(101) surface of α-cristobalite SiO2 with 4.9 Q³ silanols per nm², reaction O-H* + SiMe(OMe)3 + H2O → O-SiMe(OMe)2* + MeOH + H2O (first ligand exchange), computational cell spanning 1.63 nm^2 by r2SCAN+rVV10 (remark: not checked against measurements) -> co-adsorption energy of both molecules before reaction (negative if bound) -1.86 eV, reaction energy (from the separated reactants to the separated products) -0.54 eV, reaction energy (from the separated reactants to the separated products, at the best site found) -0.83 eV, reaction energy (from the separated reactants to the adsorbed products, before desorption) -1.81 eV, desorption energy of both gaseous products 1.27 eV